We ran revTPSS on ordered Hf0.25Zr0.75O2 in C2/m, monoclinic (on the lattice of HfTi3O8) (remark: doubtful: a control may not isolate what it is meant to, or may not be quite as described) and found that its hole conductivity effective mass (directional harmonic mean) is 1.607 mₑ.